Calculated properties

At the PBE level, Ba substituting for La in LaPt5 (P6/mmm) (1 in 6) (remark: doubtful: it includes the strain energy of another functional's geometry) shows a substitution energy of 1.51 eV.
At the PBEsol level, InSbGaAl2As5 (Cm) shows a volume of 25.1 Å³/atom.
At the PBE0@PBE level, the (0001) face of epsilon-In2S3 (d_slab = 11.7 Å) shows an ionization energy of 7.77 eV.
According to PBEsol, a neutral lithium monovacancy in InLiO (indium lithium oxide) (P4/mmm) (supercell of 24 atoms) has a mean outward shift of the defect site's first shell of neighbours of 0.151 Å and a largest shift of a host atom of 0.151 Å.
At the r2SCAN level, the (0 1 0) face of Pd4Ni2Si3 (palladium nickel silicide) (Amm2) (d_slab = 21.2 Å) shows a work function of 4.72 eV.
At the rev-vdW-DF2 level, a 2D form of BiSnSbTe4 (R3m) (1-layer) shows an electron affinity of 4.52 eV.
At the PBEsol level, MgZnAl4O8 (magnesium zinc aluminum oxide) (I-4m2) shows a lattice constant a of 5.729 Å and a lattice constant c of 8.101 Å.
According to LDA, the (010) surface of TaPtAl2 (Pmc21) (17.0 Å film) has a work function of 4.28 eV.